DFT results

[r²SCAN] dolomite-type MgSn(BO3)2: calculated band-gap energy = 4.68 eV
[GW (G0W0@r2SCAN)] K2HgGeTe4 (I-42m, No. 121): calculated band-gap energy = 1.25 eV
[r²SCAN] ZrGeSb (P4/nmm, No. 129): calculated band-gap energy = 0.00 eV
[HSE] NdRuCl (neodymium ruthenium chloride) (P-3m1, No. 164) (remark: 4f levels left out): calculated band-gap energy = 0.00 eV